* YMo<sub>2</sub>Si<sub>2</sub>C (space group P4/mmm, tetragonal): r2SCAN meta-GGA volume 15.6 Å³ per atom
* CoSc<sub>2</sub>RuO<sub>6</sub> (space group R3, rhombohedral): r²SCAN+U density 5.16 g/cm³, energy above competing phases 92 meV/atom